When Cd6RhO8 (space group #225) is calculated with HSE06, the sizes of the largest moments within atomic spheres (Rh) is 0.64 μB.

We ran HSE06 on InCrBr2Cl (space group #123) and found that its sizes of the largest moments within atomic spheres (Cr) is 3.52 μB.

When BaCaNiF7 (space group #14) is calculated with HSE06, the sizes of the largest moments within atomic spheres (Ni) is 0.85 μB.

We ran HSE06 on CoPuBr6 (space group C2/m) and found that its sizes of the largest moments within atomic spheres (Pu) is 4.09 μB and its sizes of the largest moments within atomic spheres (Co) is 2.67 μB.

We ran HSE06 on Tl2MnF5·H2O (space group #63) and found that its sizes of the largest moments within atomic spheres (Mn) is 3.28 μB.

We ran HSE06 on LuTiO3 perovskite and found that its sizes of the largest moments within atomic spheres (Ti) is 0.68 μB.

We ran HSE06 on Rb3Rh2O6 (space group R-3) and found that its sizes of the largest moments within atomic spheres (Rh) is 0.85 μB and its sizes of the largest moments within atomic spheres (O) is 0.20 μB.

When LiFe(PO4)(OH) (space group P-1) is calculated with HSE06, the sizes of the largest moments within atomic spheres (Fe) is 4.12 μB.

When Rb2NaCu2Br6 (space group #12) is calculated with HSE06, the sizes of the largest moments within atomic spheres (Cu) is 0.29 μB.

We ran HSE06 on SrIrO4 (space group #57) and found that its sizes of the largest moments within atomic spheres (Ir) is 1.00 μB and its sizes of the largest moments within atomic spheres (O) is 0.41 μB.

When La3MoO7 (space group P212121) is calculated with HSE06, the sizes of the largest moments within atomic spheres (Mo) is 0.47 μB.

When RbCo2SnCl8 (space group #148) is calculated with HSE06, the sizes of the largest moments within atomic spheres (Co) is 2.54 μB and the sizes of the largest moments within atomic spheres (Sn) is 0.25 μB.

When NaAlCrF6 (space group #74) is calculated with HSE06, the sizes of the largest moments within atomic spheres (Cr) is 3.12 μB.

When LiNiAmF6 (space group #163) is calculated with HSE06, the sizes of the largest moments within atomic spheres (Am) is 5.42 μB and the sizes of the largest moments within atomic spheres (Ni) is 1.76 μB.

When V6O7F5 (space group P1) is calculated with HSE06, the sizes of the largest moments within atomic spheres (V) is 1.55 μB.

When AgCuOS (space group P21/m) is calculated with HSE06, the sizes of the largest moments within atomic spheres (Cu) is 0.76 μB, the sizes of the largest moments within atomic spheres (O) is 0.24 μB and the sizes of the largest moments within atomic spheres (S) is 0.10 μB.